Relaxed structures from a DFT study of Au on Ge's site in Ge4Se3S (P-1)

They can include metastable forms and reference structures, such as a clean host or a free molecule. Learned potentials proposed many of the starting structures, and made any amorphous part.

A periodic cell (AuGe71S18Se54, charge +1), relaxed in r2SCAN+rVV10:
144
Lattice="7.2487 8.5952 -10.8559 7.1351 8.7137 10.8612 10.3895 -8.62 10.8881" pbc="T T T"
S 5.493 6.354 -7.07
Se 7.857 9.302 -6.823
Ge 7.852 6.698 -6.629
Ge 10.086 7.577 -4.15
Ge 7.576 4.554 -4.108
Ge 13.44 4.647 -4.086
S 6.441 7.627 -3.875
Se 9.299 11.018 -3.888
Se 10.1 5.029 -3.84
S 12.463 7.973 -3.787
Se 9.493 7.964 -1.703
Se 4.712 2.143 -1.637
Se 10.603 2.174 -1.629
Se 7.144 4.992 -1.606
Se 13.001 5.09 -1.602
Se 12.009 10.861 -1.605
Ge 6.962 7.532 -1.491
Ge 2.195 1.832 -1.413
Ge 8.088 1.787 -1.4
Ge 13.936 1.869 -1.393
Ge 12.879 7.629 -1.412
Ge 9.488 10.507 -1.375
Ge 11.819 13.409 -1.408
Ge 4.629 4.667 -1.339
Ge 10.489 4.714 -1.336
Ge 6.049 1.04 1.393
Ge 11.959 1.033 1.366
Ge 8.52 3.884 1.441
Ge 14.383 3.911 1.428
Ge 10.892 6.802 1.356
Ge 16.761 6.811 1.366
Ge 13.334 9.673 1.445
Ge 15.664 12.631 1.377
Ge 17.788 1.058 1.488
Se 9.45 0.645 1.62
Se 8.382 6.427 1.618
Se 14.249 6.454 1.626
Se 10.804 9.342 1.635
Se 13.168 12.218 1.636
Se 3.537 0.679 1.703
Se 15.321 0.667 1.69
Se 5.988 3.573 1.664
Se 11.857 3.57 1.652
Se 17.736 3.573 1.704
Se 16.683 9.347 1.661
Se 15.564 15.166 1.738
S 10.034 -2.262 3.79
S 4.166 -2.236 3.833
S 8.96 3.526 3.806
S 3.081 3.576 3.793
S 14.799 3.565 3.801
Se 5.415 6.495 3.849
S 7.88 9.303 3.786
S 13.76 9.312 3.813
Se 10.183 12.235 3.826
Se 6.498 0.695 3.885
Se 12.346 0.69 3.874
Se 11.296 6.472 3.856
Se 17.165 6.49 3.87
Se 16.086 12.237 3.863
Ge 12.409 -1.875 4.149
Ge 9.029 1.097 4.115
Ge 5.461 3.949 4.141
Ge 11.34 3.917 4.135
Ge 7.946 6.88 4.101
Ge 13.823 6.882 4.115
Ge 10.257 9.687 4.116
Ge 16.142 9.689 4.149
Ge 12.699 12.642 4.121
Ge 6.549 -1.861 4.158
Ge 14.853 1.141 4.184
Ge 3.178 1.17 4.201
Ge 17.177 3.947 4.188
Ge 14.478 -1.11 6.735
Ge 8.682 -1.007 6.734
Au 17.525 1.253 6.665
Ge 11.027 1.777 6.695
Ge 13.498 4.761 6.684
Ge 15.807 7.593 6.737
Ge 12.411 10.485 6.73
Ge 18.275 10.555 6.748
Ge 12.033 -4 6.798
Ge 5.19 1.808 6.761
Ge 7.627 4.775 6.754
Ge 19.394 4.885 6.757
Ge 9.932 7.563 6.755
Se 13.56 2.196 6.925
Se 8.713 -3.555 7.028
Se 14.545 -3.628 7.048
Se 7.704 2.231 7.045
S 15.879 5.154 7.009
Se 12.452 7.948 7.033
Se 18.329 8.004 7.024
S 11.065 -0.648 7.063
S 10.001 5.143 7.08
S 21.758 5.22 7.111
S 14.792 10.838 7.088
S 20.648 10.937 7.094
Se 16.557 2.145 8.901
Se 8.166 -0.656 9.225
Se 14.015 -0.691 9.223
Se 10.642 2.229 9.201
Se 12.993 5.068 9.181
Se 18.82 5.133 9.242
Se 7.085 5.153 9.239
Se 9.49 8.015 9.248
Se 15.387 7.953 9.235
Se 9.214 -6.419 9.258
Se 11.615 -3.525 9.281
Ge 14.089 1.83 9.348
Ge 16.337 4.635 9.307
Se 21.216 8.044 9.288
Ge 11.473 -0.976 9.439
Ge 10.47 4.758 9.442
Ge 9.109 -3.883 9.536
Ge 8.119 1.872 9.535
Ge 12.886 7.591 9.534
Ge 6.986 7.682 9.523
Ge 18.699 7.675 9.531
Ge 15.402 -1.811 12.237
Ge 14.301 3.977 12.216
Ge 20.18 3.965 12.217
Ge 13.024 -4.71 12.311
Ge 17.853 1.033 12.303
Ge 11.958 1.077 12.296
Ge 16.722 6.818 12.292
Ge 22.608 6.834 12.31
Ge 10.836 6.863 12.344
Se 12.888 -2.171 12.5
Se 15.324 0.729 12.491
Se 11.794 3.616 12.502
Se 17.677 3.569 12.472
Se 14.197 6.512 12.526
Se 20.085 6.505 12.529
S 12.402 0.714 14.652
Se 14.716 3.633 14.707
Ge 12.453 -1.712 14.983
Ge 14.785 1.086 14.978
Ge 11.362 4.046 15.001
Ge 17.238 4.026 14.967
Ge 16.887 1.945 17.639
Ge 14.434 -0.963 17.658
Se 16.952 -0.599 17.924
S 19.264 2.301 17.979

A periodic cell (AuGe71S18Se54, atomic moments summing to 0.7 μB), relaxed in r2SCAN+rVV10:
144
Lattice="7.2487 8.5952 -10.8559 7.1351 8.7137 10.8612 10.3895 -8.62 10.8881" pbc="T T T"
S 5.487 6.377 -7.08
Se 7.83 9.331 -6.971
Ge 7.86 6.764 -6.693
Ge 7.551 4.586 -4.087
Ge 13.43 4.625 -4.095
Ge 10.062 7.58 -4.141
S 6.433 7.628 -3.87
Se 9.257 10.998 -3.896
Se 10.079 5.029 -3.844
S 12.448 7.961 -3.788
Se 9.49 7.949 -1.687
Se 4.708 2.14 -1.636
Se 10.588 2.169 -1.625
Se 7.139 4.984 -1.579
Se 12.994 5.067 -1.604
Se 12.015 10.837 -1.602
Ge 6.944 7.521 -1.501
Ge 2.179 1.832 -1.421
Ge 8.069 1.807 -1.413
Ge 13.933 1.842 -1.397
Ge 12.861 7.603 -1.42
Ge 9.49 10.506 -1.402
Ge 11.814 13.388 -1.411
Ge 4.615 4.666 -1.344
Ge 10.485 4.705 -1.346
Ge 6.068 1.042 1.372
Ge 11.959 1.035 1.376
Ge 17.822 1.032 1.4
Ge 8.511 3.897 1.444
Ge 10.875 6.807 1.358
Ge 16.752 6.8 1.38
Ge 15.665 12.594 1.371
Ge 14.387 3.898 1.454
Ge 13.316 9.668 1.453
Se 3.559 0.681 1.647
Se 9.452 0.66 1.635
Se 8.367 6.44 1.615
Se 14.243 6.44 1.642
Se 10.784 9.342 1.641
Se 13.162 12.211 1.639
Se 15.318 0.663 1.656
Se 5.981 3.576 1.658
Se 11.859 3.57 1.66
Se 17.733 3.568 1.683
Se 16.665 9.338 1.669
Se 15.558 15.13 1.687
S 4.14 -2.218 3.818
S 10.023 -2.242 3.804
S 8.952 3.536 3.809
S 14.816 3.54 3.816
S 3.061 3.569 3.78
Se 5.395 6.496 3.839
S 7.864 9.316 3.783
S 13.745 9.315 3.821
Se 10.18 12.256 3.832
Se 6.484 0.714 3.873
Se 12.367 0.7 3.877
Se 11.281 6.479 3.857
Se 17.154 6.472 3.878
Se 16.065 12.254 3.869
Ge 12.406 -1.859 4.149
Ge 3.122 1.145 4.136
Ge 9.016 1.11 4.127
Ge 5.441 3.943 4.135
Ge 11.334 3.924 4.141
Ge 7.924 6.892 4.104
Ge 13.808 6.886 4.131
Ge 10.242 9.701 4.121
Ge 12.699 12.668 4.124
Ge 6.524 -1.841 4.151
Ge 14.896 1.106 4.155
Ge 17.202 3.914 4.169
Ge 16.128 9.701 4.153
Ge 8.679 -1.015 6.747
Ge 11.046 1.782 6.718
Ge 13.485 4.743 6.723
Ge 7.615 4.758 6.739
Ge 12.39 10.506 6.734
Ge 12.027 -4.006 6.785
Ge 14.472 -1.098 6.756
Ge 5.161 1.798 6.756
Ge 19.378 4.859 6.771
Ge 9.916 7.565 6.754
Ge 15.783 7.563 6.757
Ge 18.258 10.541 6.752
Se 8.702 -3.57 7.031
Se 14.529 -3.637 7.05
Au 17.464 1.263 6.959
Se 7.681 2.208 7.035
Se 13.572 2.192 6.999
Se 12.437 7.959 7.029
Se 18.305 7.993 7.032
S 11.062 -0.646 7.075
S 9.99 5.14 7.074
S 15.854 5.139 7.061
S 21.76 5.2 7.109
S 14.769 10.865 7.08
S 20.639 10.914 7.092
Se 9.212 -6.437 9.248
Se 8.147 -0.666 9.23
Se 14.017 -0.669 9.249
Se 10.602 2.238 9.214
Se 16.417 2.264 9.161
Se 7.079 5.127 9.224
Se 12.961 5.087 9.213
Se 9.476 8.013 9.247
Se 11.617 -3.538 9.276
Se 18.799 5.121 9.258
Se 15.36 7.98 9.254
Se 21.218 8.024 9.279
Ge 11.485 -0.99 9.447
Ge 16.278 4.749 9.416
Ge 10.439 4.766 9.441
Ge 9.109 -3.902 9.532
Ge 8.088 1.868 9.522
Ge 13.969 1.87 9.476
Ge 12.858 7.616 9.527
Ge 6.971 7.664 9.514
Ge 18.707 7.652 9.532
Ge 15.379 -1.793 12.228
Ge 14.288 3.983 12.223
Ge 20.162 3.971 12.221
Ge 13.009 -4.696 12.303
Ge 11.94 1.079 12.304
Ge 17.819 1.058 12.293
Ge 16.716 6.834 12.299
Ge 22.591 6.838 12.302
Ge 10.835 6.859 12.314
Se 12.873 -2.158 12.505
Se 15.293 0.743 12.512
Se 11.785 3.617 12.504
Se 17.659 3.594 12.496
Se 14.19 6.518 12.528
Se 20.068 6.508 12.527
S 12.378 0.718 14.668
Se 14.697 3.649 14.721
Ge 12.431 -1.712 14.995
Ge 14.76 1.096 14.997
Ge 17.221 4.048 14.989
Ge 11.34 4.067 14.999
Ge 14.428 -0.993 17.644
Ge 16.879 1.925 17.622
Se 16.948 -0.622 17.906
S 19.256 2.291 17.962

A periodic cell (AuGe71S18Se54, charge -1), relaxed in r2SCAN+rVV10:
144
Lattice="7.2487 8.5952 -10.8559 7.1351 8.7137 10.8612 10.3895 -8.62 10.8881" pbc="T T T"
S 5.493 6.374 -7.065
Ge 7.877 6.781 -6.694
Ge 10.334 9.749 -6.694
Ge 7.537 4.606 -4.086
Ge 13.43 4.626 -4.086
Ge 10.024 7.593 -4.123
Ge 12.346 10.417 -4.103
Se 9.152 10.868 -3.972
S 6.555 7.668 -3.943
Se 10.071 5.037 -3.849
S 12.413 7.979 -3.799
Se 9.498 7.939 -1.661
Se 4.699 2.144 -1.618
Se 10.57 2.173 -1.606
Se 7.144 4.987 -1.583
Se 12.987 5.077 -1.6
Ge 6.949 7.557 -1.571
Se 11.955 10.835 -1.603
Ge 9.415 10.502 -1.487
Ge 2.174 1.837 -1.408
Ge 8.039 1.847 -1.419
Ge 13.925 1.831 -1.386
Ge 12.841 7.627 -1.429
Ge 11.78 13.378 -1.419
Ge 4.623 4.677 -1.331
Ge 10.471 4.71 -1.347
Ge 11.954 1.044 1.397
Ge 17.833 1.024 1.396
Ge 6.058 1.052 1.366
Ge 8.501 3.917 1.45
Ge 10.848 6.829 1.361
Ge 16.737 6.812 1.391
Ge 13.283 9.678 1.448
Ge 15.652 12.597 1.37
Ge 14.386 3.901 1.472
Se 3.552 0.689 1.65
Se 8.34 6.463 1.628
Se 10.752 9.361 1.636
Se 13.141 12.221 1.645
Se 9.442 0.682 1.664
Se 15.318 0.663 1.68
Se 5.976 3.588 1.658
Se 11.857 3.58 1.672
Se 17.732 3.566 1.689
Se 14.227 6.445 1.665
Se 16.635 9.346 1.673
Se 15.556 15.129 1.658
S 4.139 -2.218 3.823
S 14.816 3.539 3.837
S 3.054 3.578 3.787
S 8.933 3.559 3.823
S 7.838 9.334 3.795
S 13.717 9.321 3.823
S 10.021 -2.215 3.85
Se 6.473 0.719 3.87
Se 12.367 0.706 3.902
Se 18.206 0.708 3.892
Se 5.38 6.497 3.854
Se 11.259 6.486 3.868
Se 17.141 6.466 3.895
Se 16.048 12.249 3.875
Se 10.171 12.256 3.856
Ge 5.432 3.946 4.142
Ge 7.905 6.915 4.118
Ge 10.22 9.701 4.123
Ge 12.695 12.668 4.135
Ge 6.52 -1.832 4.166
Ge 12.411 -1.848 4.177
Ge 8.998 1.133 4.153
Ge 14.899 1.106 4.183
Ge 11.318 3.936 4.16
Ge 17.209 3.909 4.187
Ge 13.783 6.9 4.155
Ge 19.665 6.884 4.174
Ge 16.105 9.698 4.16
Ge 18.572 12.666 4.161
Ge 14.582 -1.066 6.749
Ge 7.582 4.771 6.749
Ge 12.366 10.516 6.749
Ge 12.058 -4.004 6.786
Ge 8.675 -0.998 6.761
Ge 11.024 1.801 6.751
Ge 19.352 4.739 6.768
Ge 13.456 4.751 6.768
Ge 9.901 7.569 6.758
Ge 15.766 7.558 6.761
Ge 21.664 7.564 6.788
Ge 18.239 10.525 6.77
Se 8.708 -3.556 7.05
Se 7.648 2.224 7.009
Se 12.423 7.965 7.038
Se 18.297 7.977 7.043
Se 14.562 -3.625 7.057
S 11.059 -0.631 7.091
Se 13.542 2.21 7.063
S 9.967 5.149 7.084
S 15.834 5.145 7.1
S 21.744 5.16 7.108
S 14.747 10.882 7.074
S 20.625 10.912 7.106
Au 17.16 1.385 7.445
Se 8.126 -0.645 9.242
Se 10.535 2.241 9.248
Se 7.055 5.12 9.241
Se 9.201 -6.431 9.267
Se 11.627 -3.54 9.274
Se 14.049 -0.649 9.253
Se 12.928 5.097 9.26
Se 18.782 5.088 9.261
Se 9.458 8.012 9.252
Se 15.333 8.025 9.259
Se 21.218 8.004 9.277
Ge 11.529 -0.99 9.456
Ge 8.025 1.893 9.505
Se 16.241 2.411 9.494
Ge 10.397 4.772 9.457
Ge 16.219 4.905 9.488
Ge 12.834 7.637 9.545
Ge 18.71 7.615 9.542
Ge 6.949 7.651 9.525
Ge 9.116 -3.895 9.553
Ge 13.796 1.896 9.584
Ge 15.349 -1.769 12.238
Ge 20.137 3.988 12.242
Ge 13.002 -4.69 12.308
Ge 11.917 1.08 12.328
Ge 17.754 1.109 12.302
Ge 14.278 3.991 12.27
Ge 16.717 6.848 12.331
Ge 22.587 6.838 12.319
Ge 10.829 6.864 12.312
Se 12.847 -2.146 12.524
Se 11.766 3.623 12.528
Se 14.19 6.53 12.541
Se 20.059 6.521 12.537
Se 15.238 0.758 12.571
Se 17.633 3.645 12.571
S 12.344 0.717 14.708
Se 14.678 3.655 14.772
Ge 14.725 1.099 15.059
Ge 17.209 4.076 15.06
Ge 16.869 1.926 17.639
Se 16.939 -0.622 17.908
S 19.251 2.29 17.968

A periodic cell (AuGe71S18Se54, charge -3), relaxed in r2SCAN+rVV10:
144
Lattice="7.2487 8.5952 -10.8559 7.1351 8.7137 10.8612 10.3895 -8.62 10.8881" pbc="T T T"
Se 7.891 9.315 -7.159
S 5.53 6.417 -7.066
Ge 7.931 6.813 -6.776
Ge 13.459 4.627 -4.07
Ge 7.537 4.669 -4.096
Ge 9.984 7.645 -4.109
Ge 12.279 10.459 -4.091
Se 9.153 10.819 -3.868
Se 10.069 5.079 -3.845
S 6.597 7.815 -3.826
S 12.374 8.021 -3.794
Se 4.704 2.172 -1.628
Se 10.581 2.194 -1.618
Se 7.148 5.036 -1.587
Se 12.991 5.099 -1.596
Se 9.487 7.971 -1.621
Se 11.967 10.86 -1.576
Ge 6.949 7.611 -1.497
Ge 8.051 1.848 -1.431
Ge 2.169 1.877 -1.41
Ge 12.821 7.648 -1.43
Ge 9.414 10.522 -1.399
Ge 11.813 13.401 -1.389
Ge 13.976 1.82 -1.313
Ge 4.637 4.697 -1.311
Ge 10.481 4.729 -1.346
Ge 17.713 1.158 1.249
Ge 6.079 1.049 1.355
Ge 11.933 1.032 1.44
Ge 10.881 6.834 1.386
Ge 16.779 6.871 1.436
Ge 15.684 12.612 1.357
Ge 8.535 3.904 1.468
Ge 13.33 9.685 1.464
Se 3.559 0.732 1.575
Se 9.36 0.702 1.57
Se 6.009 3.585 1.642
Se 8.368 6.461 1.645
Se 16.638 9.455 1.589
Se 13.169 12.23 1.639
Se 15.545 15.149 1.593
Se 11.929 3.573 1.67
Ge 14.528 3.827 1.712
Se 14.275 6.417 1.658
Se 10.79 9.372 1.654
Se 15.286 0.757 1.798
Se 17.671 3.618 1.767
S 4.103 -2.162 3.781
S 9.947 -2.224 3.814
Se 6.444 0.726 3.849
S 8.983 3.529 3.82
S 3.059 3.57 3.779
S 7.857 9.349 3.776
S 13.793 9.309 3.817
Se 16.069 12.295 3.844
Se 12.092 0.739 3.911
Se 5.381 6.498 3.855
Se 11.3 6.481 3.876
Se 17.098 6.736 3.897
Se 10.195 12.297 3.861
Ge 6.481 -1.792 4.133
Ge 3.109 1.129 4.07
Ge 9.066 1.081 4.087
S 14.668 3.691 4.123
Ge 5.421 3.926 4.12
Ge 11.368 3.911 4.132
Ge 7.906 6.923 4.12
Ge 13.845 6.889 4.117
Ge 10.238 9.741 4.126
Ge 16.204 9.658 4.098
Ge 12.737 12.733 4.121
Ge 18.553 12.729 4.132
Ge 12.318 -1.732 4.175
Ge 19.566 6.979 4.17
Ge 14.866 1.395 4.925
Ge 16.887 3.901 5.103
Au 16.836 1.791 6.424
Ge 10.926 1.791 6.734
Ge 7.582 4.781 6.74
Ge 13.401 4.793 6.715
Ge 9.904 7.596 6.741
Ge 15.816 7.613 6.69
Ge 12.383 10.559 6.743
Ge 12.064 -3.961 6.763
Ge 14.659 -1.062 6.777
Ge 8.644 -1.02 6.765
Ge 19.432 4.686 6.768
Ge 18.282 10.557 6.767
Se 7.616 2.245 7.012
Se 12.422 8.003 7.034
Se 18.333 7.999 7.049
Se 8.724 -3.556 7.111
Se 14.587 -3.603 7.06
S 11.027 -0.625 7.104
Se 13.438 2.233 7.076
S 9.971 5.177 7.08
S 15.823 5.175 7.075
S 21.797 5.16 7.113
S 14.757 10.929 7.067
S 20.655 10.923 7.147
Se 9.243 -6.442 9.246
Se 8.097 -0.623 9.238
Se 16.45 2.231 9.248
Se 10.543 2.266 9.234
Se 12.946 5.114 9.227
Se 7.078 5.151 9.233
Se 15.356 8.012 9.2
Se 9.46 8.054 9.233
Se 11.663 -3.516 9.271
Se 14.045 -0.658 9.264
Se 18.829 5.085 9.264
Se 21.235 8.002 9.279
Ge 10.413 4.799 9.449
Ge 11.514 -0.969 9.476
Ge 8.016 1.92 9.504
Ge 16.326 4.678 9.546
Ge 12.858 7.649 9.532
Ge 6.956 7.689 9.538
Ge 14.029 1.867 9.63
Ge 18.721 7.618 9.562
Ge 9.18 -3.923 9.664
Ge 15.328 -1.785 12.247
Ge 14.29 4.01 12.243
Ge 12.872 -4.67 12.301
Ge 11.918 1.143 12.294
Ge 17.797 1.102 12.273
Ge 20.174 4.054 12.255
Ge 10.81 6.909 12.262
Ge 16.68 6.875 12.294
Ge 22.573 7.008 12.322
Se 12.82 -2.108 12.537
Se 15.274 0.761 12.531
Se 17.658 3.646 12.524
Se 11.785 3.682 12.49
Se 14.161 6.532 12.5
Se 20.044 6.578 12.552
S 12.373 0.819 14.675
Se 14.694 3.669 14.748
Ge 14.745 1.123 15.014
Ge 17.21 4.09 15.013
Ge 14.43 -1.025 17.627
Ge 16.874 1.953 17.607
Se 16.947 -0.596 17.898
S 19.252 2.33 17.948

A periodic cell (AuGe71S18Se54, charge -2, atomic moments summing to 0.6 μB), relaxed in r2SCAN+rVV10:
144
Lattice="7.2487 8.5952 -10.8559 7.1351 8.7137 10.8612 10.3895 -8.62 10.8881" pbc="T T T"
Se 8.053 9.15 -7.146
S 5.587 6.343 -7.043
Ge 8.009 6.644 -6.773
Ge 7.534 4.646 -4.09
Ge 13.44 4.615 -4.083
Ge 10.008 7.615 -4.109
Ge 12.317 10.432 -4.097
S 6.579 7.823 -3.89
Se 9.123 10.816 -3.917
Se 10.071 5.05 -3.844
S 12.402 7.994 -3.792
Se 4.711 2.158 -1.628
Se 10.587 2.168 -1.616
Se 7.128 5.054 -1.598
Se 12.994 5.079 -1.606
Ge 6.925 7.647 -1.556
Se 9.475 7.966 -1.645
Se 11.933 10.849 -1.599
Ge 8.053 1.839 -1.423
Ge 13.936 1.829 -1.369
Ge 2.185 1.85 -1.415
Ge 12.842 7.632 -1.43
Ge 9.367 10.517 -1.44
Ge 11.79 13.385 -1.418
Ge 4.626 4.696 -1.34
Ge 10.477 4.705 -1.349
Ge 6.141 1.033 1.342
Ge 17.789 1.091 1.327
Ge 15.698 12.536 1.34
Ge 11.976 1.027 1.437
Ge 8.527 3.904 1.443
Ge 10.873 6.824 1.367
Ge 16.773 6.805 1.439
Ge 13.318 9.663 1.443
Ge 14.41 3.89 1.528
Se 3.635 0.662 1.587
Se 9.439 0.674 1.612
Se 6.007 3.571 1.633
Se 14.249 6.444 1.645
Se 8.361 6.453 1.63
Se 10.782 9.359 1.64
Se 16.658 9.367 1.618
Se 13.177 12.202 1.626
Se 15.609 15.068 1.592
Se 11.868 3.572 1.655
Se 15.367 0.702 1.92
Se 17.707 3.53 1.965
S 4.154 -2.223 3.788
S 10.005 -2.238 3.824
Se 6.508 0.697 3.846
S 3.124 3.503 3.818
S 8.961 3.53 3.812
S 7.856 9.331 3.762
S 13.767 9.31 3.812
Se 16.088 12.225 3.841
Se 12.221 0.722 3.934
S 14.67 3.662 3.932
Se 5.397 6.472 3.851
Se 11.281 6.483 3.868
Se 17.109 6.616 3.929
Se 10.2 12.264 3.852
Ge 6.54 -1.841 4.135
Ge 3.259 1.054 4.087
Ge 9.065 1.097 4.117
Ge 5.489 3.909 4.125
Ge 11.341 3.922 4.138
Ge 7.919 6.91 4.109
Ge 13.82 6.889 4.128
Ge 16.171 9.638 4.12
Ge 10.235 9.709 4.118
Ge 12.744 12.648 4.116
Ge 12.379 -1.791 4.19
Ge 19.609 6.919 4.192
Ge 14.896 1.317 4.547
Ge 16.993 3.866 4.598
Au 16.987 1.703 5.971
Ge 14.643 -1.058 6.738
Ge 10.981 1.806 6.744
Ge 19.399 4.682 6.747
Ge 7.593 4.765 6.741
Ge 13.442 4.77 6.746
Ge 9.915 7.571 6.748
Ge 15.783 7.57 6.745
Ge 12.388 10.532 6.744
Ge 12.066 -3.983 6.786
Ge 8.676 -1.005 6.761
Ge 21.669 7.56 6.791
Ge 18.263 10.521 6.767
Se 14.583 -3.615 7.042
Se 7.635 2.223 7.011
Se 12.435 7.977 7.034
Se 8.717 -3.566 7.052
S 11.055 -0.631 7.093
Se 13.48 2.22 7.055
S 21.773 5.149 7.097
S 9.98 5.15 7.081
S 15.825 5.164 7.079
Se 18.32 7.974 7.054
S 14.761 10.911 7.074
S 20.65 10.906 7.115
Se 16.44 2.225 9.093
Se 8.123 -0.652 9.235
Se 14.055 -0.681 9.229
Se 10.551 2.243 9.245
Se 7.068 5.124 9.229
Se 12.942 5.099 9.247
Se 18.829 5.069 9.236
Se 9.472 8.024 9.239
Se 15.356 8.009 9.244
Se 9.217 -6.431 9.286
Se 11.637 -3.535 9.286
Se 21.236 8.004 9.294
Ge 11.532 -0.978 9.457
Ge 8.035 1.893 9.505
Ge 16.304 4.661 9.477
Ge 10.416 4.774 9.452
Ge 12.857 7.632 9.536
Ge 6.963 7.659 9.517
Ge 9.127 -3.889 9.56
Ge 14.042 1.861 9.569
Ge 18.721 7.593 9.551
Ge 15.345 -1.811 12.243
Ge 14.312 3.973 12.223
Ge 20.188 4.018 12.242
Ge 11.94 1.075 12.302
Ge 17.799 1.081 12.254
Ge 10.885 6.83 12.269
Ge 16.732 6.842 12.303
Ge 12.925 -4.726 12.386
Ge 22.623 6.925 12.379
Se 15.277 0.737 12.511
Se 11.799 3.622 12.495
Se 17.669 3.625 12.507
Se 14.204 6.508 12.507
Se 12.836 -2.17 12.556
Se 20.089 6.552 12.564
S 12.378 0.749 14.685
Se 14.712 3.634 14.733
Ge 14.762 1.084 15
Ge 11.344 4.064 14.988
Ge 17.233 4.06 14.997
Ge 16.878 1.936 17.648
Se 16.946 -0.612 17.898
S 19.259 2.305 17.958

A periodic cell (AuGe31S8Se24, charge +1), relaxed in r2SCAN+rVV10:
64
Lattice="-11.7588 0.0165 -0.0215 3.5389 -2.9523 -10.8487 -3.7098 -11.5476 0.0072" pbc="T T T"
Ge -11.798 -13.417 -9.518
Ge -5.956 -13.423 -9.498
Ge -9.346 -10.549 -9.456
Ge -1.126 -7.659 -9.526
Ge -6.998 -7.623 -9.516
Ge -3.477 -10.571 -9.419
Ge -4.561 -4.788 -9.418
Ge 1.319 -4.796 -9.446
Se -9.495 -8.01 -9.264
Se -8.457 -13.802 -9.223
Se -2.543 -13.799 -9.234
Se -6.007 -10.898 -9.2
Se -0.112 -10.898 -9.224
Se -3.625 -8.029 -9.218
Se -7.074 -5.107 -9.209
Se -1.206 -5.126 -9.227
S -8.923 -10.89 -7.088
S -3.017 -10.94 -7.057
S -10.009 -5.12 -7.091
S -4.11 -5.14 -7.05
Se -6.59 -7.964 -7.016
Se -0.692 -7.998 -7.023
Se -7.694 -2.174 -6.98
Se -1.794 -2.207 -7.008
Ge -9.939 -7.539 -6.755
Ge -2.969 -13.364 -6.739
Ge -8.867 -13.308 -6.718
Ge -0.619 -10.552 -6.732
Ge -6.541 -10.508 -6.721
Ge -4.063 -7.558 -6.722
Ge -1.723 -4.755 -6.73
Ge -7.636 -4.726 -6.695
Ge -2.09 -6.918 -4.151
Ge 0.368 -4.023 -4.155
Ge -4.392 -9.709 -4.145
Ge -10.193 -9.64 -4.145
Ge -7.92 -6.898 -4.076
Ge -5.417 -3.943 -4.132
Ge -3.088 -1.127 -4.07
Se -4.269 -12.26 -3.883
Se -9.911 -12.112 -3.874
S -9.034 -3.889 -3.87
Au -8.403 -1.638 -3.875
S -7.827 -9.306 -3.774
S -2.008 -9.322 -3.828
Se -11.343 -6.526 -3.849
Se -5.412 -6.486 -3.822
S -3.035 -3.54 -3.789
Se -9.467 -0.61 -1.761
Se -5.97 -3.579 -1.65
Se -11.843 -3.543 -1.658
Se -4.877 -9.351 -1.643
Se -10.819 -9.348 -1.64
Se -8.344 -6.524 -1.56
Se -2.475 -6.457 -1.644
Se -3.428 -0.706 -1.563
Ge -13.316 -9.686 -1.519
Ge -8.52 -3.995 -1.472
Ge -7.382 -9.698 -1.39
Ge -2.597 -3.909 -1.409
Ge -0.147 -1.041 -1.423
Ge -10.872 -6.836 -1.334
Ge -4.971 -6.815 -1.312
Ge -5.957 -1.044 -1.348

A periodic cell (AuGe31S8Se24, charge +1), relaxed in r2SCAN+rVV10:
64
Lattice="-11.7588 0.0165 -0.0215 3.5389 -2.9523 -10.8487 -3.7098 -11.5476 0.0072" pbc="T T T"
Ge -11.842 -13.347 -9.582
Ge -5.851 -13.447 -9.457
Ge -6.962 -7.655 -9.52
Ge -1.094 -7.687 -9.484
Ge -9.361 -10.587 -9.43
Ge -3.476 -10.553 -9.431
Ge -4.47 -4.825 -9.379
Ge 1.373 -4.782 -9.416
Se -8.358 -13.838 -9.205
Se -5.992 -10.92 -9.209
Se -9.471 -8.047 -9.239
Se -3.607 -8.015 -9.193
Se -6.997 -5.124 -9.209
Se -1.142 -5.145 -9.184
Se -2.506 -13.798 -9.05
Se -0.124 -10.895 -9.052
S -8.872 -10.923 -7.072
S -9.936 -5.192 -7.074
S -3.107 -10.865 -7.026
Se -6.557 -7.978 -7.021
Se -0.691 -7.988 -6.958
S -4.052 -5.148 -7.023
Se -7.559 -2.271 -7.041
Se -1.745 -2.204 -6.946
Ge -8.734 -13.331 -6.7
Ge -6.493 -10.523 -6.721
Ge -9.908 -7.606 -6.724
Ge -4.03 -7.565 -6.688
Ge -7.561 -4.848 -6.69
Ge -1.651 -4.772 -6.69
Ge -2.97 -13.225 -6.54
Ge -0.762 -10.525 -6.55
Au -8.67 -1.357 -4.864
Ge -10.144 -9.765 -4.19
Ge -11.224 -4.03 -4.224
Ge -4.467 -9.628 -4.078
Ge -7.942 -6.889 -4.088
Ge -2.089 -6.811 -4.104
Ge -5.458 -3.911 -4.082
Ge -6.949 -12.62 -4.004
Se -9.921 -12.272 -3.937
Se -4.411 -12.201 -3.92
S -2.059 -9.222 -3.865
Se -11.309 -6.534 -3.855
S -8.874 -3.839 -3.921
S -7.811 -9.333 -3.77
Se -5.423 -6.468 -3.809
S -3.079 -3.491 -3.77
Se -9.351 -0.701 -2.427
Se -10.791 -9.379 -1.708
Se -11.809 -3.545 -1.743
Ge -13.27 -9.842 -1.645
Se -4.901 -9.314 -1.552
Se -8.368 -6.468 -1.589
Se -2.487 -6.423 -1.599
Se -5.988 -3.558 -1.612
Ge 0.036 -1.044 -1.576
Ge -8.542 -3.889 -1.543
Se -3.527 -0.652 -1.515
Ge -7.429 -9.653 -1.385
Ge -10.876 -6.848 -1.352
Ge -2.581 -3.864 -1.414
Ge -6.094 -1.024 -1.416
Ge -4.998 -6.768 -1.307
